r²SCAN run on tetragonal (P42/nmc) ZrO2 with La on 3.12% of the cation sites, Al on 3.12% of the cation sites and compensating vacancies on 1.56% of the O sites, stress-free, one quasi-random Zr30LaAlO63 cell (remark: not checked against measurements) finished: shortest edge of the pseudocubic cell = 5.106 Å, middle edge of the pseudocubic cell = 5.115 Å, longest edge of the pseudocubic cell = 5.232 Å
r2SCAN+rVV10//rev-vdW-DF2 run on CH3N on the Si-terminated (10-12) surface of TaSi2 (remark: the same calculation in rev-vdW-DF2 missed its lab check) finished: formation energy (against CH4(g), NH3(g) and H2(g)) = -0.11 eV